Calculated properties

With GGA-PBEsol, we obtain for NbWCr4 intermetallic (space group #51) a heat of formation of 0.02 eV per atom.
Calculations on TiSeSN3Cl2 (space group P-1) with r²SCAN+rVV10 (remark: doubtful: two programs disagree under rev-vdW-DF2) yield a b-axis lattice constant of 6.957 Å.
Calculations on the zirconium iron silicide Zr2FeSi2 (space group #12) (uniaxial [001] strain of -1%) with GGA-PBEsol yield a mean density of states in a window of roughly ±0.2 eV centred on EF of 0.543 states/eV per atom, an E_strain of 1.161 meV/atom and an applied uniaxial stress (σ > 0 for tension) of -2.485 GPa.
Calculations on BaSrNH (space group #186) with r²SCAN yield a density of 4.471 g/cc, an average nearest-neighbor distance of 2.525 Å, a lattice constant a of 4.496 Å, a cell parameter along the c axis of 10.18 Å and a ⟨d⟩ from the Sr site to its 5 NNs of 2.577 Å.